DFT results

Within HSE06, the vacancy–S complex (v_Si–S_O) in alpha-quartz SiO2 (charge +1, spin 1/2, about C1 symmetry, nucleus: Si with 4 O at 1.59 to 1.64 Å, 2.99 Å from the atom with the most spin) (remark: this charge is never the stable one; the isotropic part lacks core polarization) is found to have an eigenvalue of A(²⁹Si) closest to zero of 11.8 MHz, a middle principal silicon-29 HFC value by magnitude of 15.4 MHz and a ²⁹Si HF tensor principal value A_ii (largest in magnitude) of 17.4 MHz.

C on Si's site next to N on C's site in 4H-SiC (P63mc) (4H polytype, charge 0, spin 1/2, on the hexagonal site of C and the quasi-cubic site of Si, about Cs symmetry, nucleus: Si with 4 C at 1.87 to 1.90 Å, 2.66 Å from the atom with the most spin, mean of 2 alike) was studied in HSE06 (remark: the isotropic part lacks core polarization), where its eigenvalue of A(²⁹Si) closest to zero equals -64.5 MHz, its middle principal silicon-29 HFC value by magnitude equals -65.9 MHz and its ²⁹Si HF tensor principal value A_ii (largest in magnitude) equals -76.5 MHz.

Within HSE06, the Se–Ga complex (Se_Si–Ga_Si) in Si (charge 0, spin 1/2, about C3v symmetry, nucleus: Si with 4 Si at 2.35 to 2.36 Å, 3.86 Å from the atom with the most spin, mean of 3 alike) (remark: probably depends on the cell's size; the isotropic part lacks core polarization) is found to have an eigenvalue of A(²⁹Si) closest to zero of -9.83 MHz, a middle principal silicon-29 HFC value by magnitude of -10.0 MHz and a ²⁹Si HF tensor principal value A_ii (largest in magnitude) of -11.9 MHz.

The F–F complex (F_O–F_O) in sinoite (Si2N2O) (charge -1, spin 1/2, about Cs symmetry, nucleus: Si with 3 N at 1.74 to 1.77 Å, 2.94 Å from the atom with the most spin, mean of 2 alike) was studied in HSE06 (remark: this charge is never the stable one; the isotropic part lacks core polarization), where its eigenvalue of A(²⁹Si) closest to zero equals -9.86 MHz, its middle principal silicon-29 HFC value by magnitude equals -11.1 MHz and its ²⁹Si HF tensor principal value A_ii (largest in magnitude) equals -13.1 MHz.